Computed values

Crystal; Symmetry; System; Theory; V/N [Å³ per atom]
triclinic ordered Mg0.5Hg0.25Zn0.25Se0.25Te0.75; #1; -; PBEsol; 31
V3Te2Se2; C2/m; spins ferromagnetic; TM; 20